the abstraction Si(CH3)4(g) + NH2(g) → Si(CH2)(CH3)3(g) + NH3(g) was studied in CCSD(T)//ωB97X-D3(BJ), where its ΔH_rxn at 298 K equals -24.0 kJ mol⁻¹. the oxidative addition reaction Pt(CH3)2(CO)2 + SiH2Cl2 → Pt(SiH2Cl)(CH3)2Cl(CO)2 in the gas phase was studied in PW6B95-D3(BJ)//ωB97X-D3(BJ) (remark: the same calculation in ωB97M-V missed its lab check on transition metals' reaction enthalpies; the path may end in a higher isomer of the product), where its ΔH_rxn at 298 K equals 57.6 kJ mol⁻¹. Within r2SCAN-D4//ωB97X-D3(BJ), the ligand redistribution WH3(O)F(g) + BH3(g) → WH4(O)(g) + BH2F(g) (remark: not checked against measurements) is found to have a ΔH_rxn at 298 K of 54.2 kJ mol⁻¹. Within PBE0-D3(BJ)//ωB97X-D3(BJ), the ligand redistribution Al(CH3)2Cl(g) + SiH2I2(g) → Al(CH3)2I(g) + SiH2ClI(g) (remark: not checked against measurements) is found to have a ΔH_rxn at 298 K of 0.1 kJ mol⁻¹.